Q: What does r²SCAN give for RhPd4Ag in Fddd, no. 70?
A: The occupation n_4d per Rh atom is 8.2, the DOS-weighted average of E − E_F over occupied Rh 4d states is -2.25 eV, the occupation n_4d per Pd atom is 9.3, the DOS-weighted average of E − E_F over occupied Pd 4d states is -2.49 eV, the occupation n_4d per Ag atom is 9.8 and the DOS-weighted average of E − E_F over occupied Ag 4d states is -4.33 eV.